Computed values

r2SCAN+rVV10 run on I-42d CuGaSe2(110) on F-43m AlP(110) (remark: this method missed its lab check) finished: conduction offset (film less substrate) = -0.40 eV
r2SCAN+rVV10 with dielectric-dependent hybrid r2SCAN band edges run on InAs(100) covered by ZnTe(100), fit 3 (remark: this method missed its lab check) finished: conduction offset (film less substrate) = 2.05 eV
r2SCAN+rVV10 run on ZnSe(110) covered by CuInS₂(110) (remark: this method missed its lab check) finished: conduction offset (film less substrate) = -0.74 eV
r2SCAN+rVV10 run on InAs(110) covered by GaSb(110) (remark: this method missed its lab check) finished: conduction offset (film less substrate) = 0.86 eV; vs measured: the interface of InAs with GaSb: conduction band offset = 0.88 eV (GaSb's edge is the higher, 300 K)
HSE06 run on GaAs(110) covered by GaP(110) (remark: this method missed its lab check) finished: conduction offset (film less substrate) = 0.29 eV
r2SCAN+rVV10 with HSE06 band edges run on 4H SiC(0001)A covered by hexagonal MoS₂(0001) (remark: this method missed its lab check) finished: conduction offset (film less substrate) = -0.87 eV
HSE06 run on InAs(100) covered by InP(100), fit 4 (remark: this method missed its lab check) finished: conduction offset (film less substrate) = 0.73 eV; vs measured: the interface of InP with InAs: conduction band offset = 0.5 eV (InP's edge is the higher)
HSE06 run on F-43m AlP(110) on Fd-3m Ge(110) (remark: this method missed its lab check) finished: conduction offset (film less substrate) = -0.30 eV
r2SCAN+rVV10 run on InAs(110) covered by cubic CdSe(110) (remark: this method missed its lab check) finished: conduction offset (film less substrate) = 0.19 eV
HSE06 run on CuGaSe₂(110) covered by GaAs(110) (remark: this method missed its lab check) finished: conduction offset (film less substrate) = 0.25 eV